Within MEAM (force field), the (110) surface plane of Fe-Co compound Fe2Co [Cmme] (5.8 Å film) is found to have a surface formation energy of 2.37 J/m^2. The (11-20) surface of wurtzite CdTe [P63mc] (14.0 Å film) was studied in revPBE+D3(BJ) (remark: doubtful: it includes the strain energy of another functional's geometry), where its surface formation energy equals 0.40 J/m^2.